Computed values

With MS2, we obtain for potassium fluoride (space group Fm-3m, cubic) a TO phonon frequency at Γ of 184 1/cm. Measurements on KF (Fm-3m) find a zone-centre TO phonon of 191 cm⁻¹ (300 K, absorption spectra).
With BLYP, we obtain for sulvanite Cu3VS4 (space group P-43m, cubic) (remark: the highest polar mode's) a TO phonon frequency at Γ of 417 1/cm.
Calculations on rock-salt EuSe (space group Fm-3m) with DFT (PBE) yield a TO phonon frequency at Γ of 133 1/cm. As measured, EuSe (Fm-3m) has a zone-centre TO phonon of 127.8 cm⁻¹ (cubic, 300 K, IR measurement).
With PBE0, we obtain for cesium hexafluorohafnate (space group P-3m1, trigonal) (remark: the highest polar mode's) a TO phonon frequency at Γ of 465 1/cm.
With MS2, we obtain for mercuric telluride (space group F-43m, cubic) a TO phonon frequency at Γ of 107 1/cm. In experiments on it, the zone-centre TO phonon is 14.63 meV (zinc blende, 290 K, neutron scattering).
Calculations on rock-salt MnO (space group Fm-3m) with r2SCANh yield a TO phonon frequency at Γ of 255 1/cm. Measurements on it find a zone-centre TO phonon of 262 cm⁻¹ (main resonance of two-oscillator fit, IR reflectivity oscillator fit).
With B3LYP, we obtain for SrBi2Nb2O9 (space group Cmc21) (remark: the highest polar mode's) a TO phonon frequency at Γ of 874 1/cm.
With DFT (LDA), we obtain for B1 calcium sulphide a TO phonon frequency at Γ of 242 1/cm. Measurements on it find a zone-centre TO phonon of 229 cm⁻¹.
With HSEsol, we obtain for LiF (space group Fm-3m) a TO phonon frequency at Γ of 315 1/cm. In the lab, LiF (Fm-3m) shows a zone-centre TO phonon of 306 cm⁻¹ (295 K, main oscillator of two-oscillator fit, infrared reflectivity oscillator fit).
Calculations on zinc-blende ZnS with B3LYP yield a TO phonon frequency at Γ of 255 1/cm. Experimentally, ZnS (F-43m) has a zone-centre TO phonon of 273 cm⁻¹ (zincblende, 300 K).
Calculations on beta-MnS (space group F-43m) with rev-vdW-DF2 yield a TO phonon frequency at Γ of 296 1/cm.
Calculations on gallium antimonide with revPBE yield a TO phonon frequency at Γ of 205 1/cm. Measurements on it find a zone-centre TO phonon of 231 cm⁻¹ (zincblende, single crystal, 300 K, Raman scattering).
With PBE0, we obtain for wurtzite GaN (space group P63mc) (remark: the highest polar mode's) a TO phonon frequency at Γ of 559 1/cm. Experimentally, it has a zone-centre TO phonon of 555 cm⁻¹ (wurtzite, E1, Raman spectroscopy).
Calculations on rutile-type ruthenium oxide with hybrid DFT (HSE06) (remark: the highest polar mode's) yield a TO phonon frequency at Γ of 640 1/cm.
With DFT (PBE), we obtain for rock-salt RbI (space group Fm-3m) a TO phonon frequency at Γ of 64.8 1/cm. Experimentally, it has a zone-centre TO phonon of 74.3 cm⁻¹ (single crystal, 298 K).
Calculations on lithium yttrium fluoride (space group I4_1/a, tetragonal) with DFT (r2SCAN) (remark: the highest polar mode's) yield a TO phonon frequency at Γ of 450 1/cm.